DFT results

Formula; Space group; System; Theory; Remark; Surface energy γ [J m⁻²]
Rb2PdH4; P42/mnm; (100)-oriented surface, 8.7 Å thick film; HSE06 hybrid DFT; -; 0.18
HfNbN2; Pbcm; (100)-oriented surface, 12.2 Å thick film; r2SCAN meta-GGA; -; 2.59
Sc2InN; Cmcm; (001)-oriented surface, 4.5 Å thick film; r2SCAN+D3(BJ)-ATM; -; 1.27
YbZnPb; P63mc; (10-10)-oriented surface, 8.1 Å thick film; DFT-LDA; doubtful: it includes the strain energy of another functional's geometry; 1.24
Cs2MnCl6; Fm-3m; (110) surface, 3.6 Å film; r2SCAN meta-GGA; -; 0.15
Ba2O; P4/nmm; (100)-oriented surface, 7.6 Å thick film; MS-PBEl; doubtful: it includes the strain energy of another functional's geometry; 0.25
Ba2Ca3Ag2; C2/m; (001)-oriented surface, 8.8 Å thick film; r2SCAN meta-GGA; -; 0.49
CrPd3Au; C2/c; (001)-oriented surface, 4.5 Å thick film; MACE-MPA-0 (machine-learned potential); not the ground state; 1.22
Mg4ScRh5; P4/mmm; (110)-oriented surface, 6.6 Å thick film; HSE06 hybrid DFT; doubtful: it includes the strain energy of another functional's geometry; 1.74
TiRu2Al; P4/mmm; (110)-oriented surface, 8.5 Å thick film; r2SCAN+rVV10; doubtful: it includes the strain energy of another functional's geometry; 2.86
Nb4Ru5Co; C2/m; (110)-oriented surface, 11.9 Å thick film; DFT-LDA; doubtful: it includes the strain energy of another functional's geometry; 3.23
ZrAuCu; I4mm; (100)-oriented surface, 8.5 Å thick film; mBEEF; doubtful: it includes the strain energy of another functional's geometry; 1.75
Cs2MnBr6; Fm-3m; (110)-oriented surface, 11.2 Å thick film; PET-OMat-S (machine-learned potential); -; 0.06
SrCaAuAl; Amm2; (110)-oriented surface, 7.8 Å thick film; r2SCAN meta-GGA; -; 0.65
Y2Sc4Sn3O2; I4/mmm; (101)-oriented surface, 12.8 Å thick film; HISS; doubtful: it includes the strain energy of another functional's geometry; 1.16
Mg2C3; Pnnm; (100)-oriented surface, 13.2 Å thick film; GGA-PBEsol; -; 1.48
FrRbO4; C2/m; (010)-oriented surface, 8.5 Å thick film; MS0; doubtful: it includes the strain energy of another functional's geometry; 0.24
Cs2CeCl6; P-3m1; (0001)-oriented surface, 6.0 Å thick film; N12-SX; doubtful: it includes the strain energy of another functional's geometry; 0.05
Ba2CaTaO6; C2/m; (010) surface, 5.9 Å film; HISS; doubtful: it includes the strain energy of another functional's geometry; 1.04
SnGeTe3; Ima2; (010)-oriented surface, 18.9 Å thick film; r2SCAN meta-GGA; doubtful: it includes the strain energy of another functional's geometry; 0.14
HgZn3Se4; P3m1; (11-20) surface, 4.1 Å film; HISS; doubtful: it includes the strain energy of another functional's geometry; 0.22
PdZn3; Pm-3m; (111)-oriented surface, 4.4 Å thick film; OFR2; -; 1.00
BaO3; Aea2; (010) surface, 3.6 Å film; r2SCAN+D3(BJ); -; 0.54
AlSiCN; P3m1; (11-20)-oriented surface, 10.8 Å thick film; WC; doubtful: it includes the strain energy of another functional's geometry; 2.61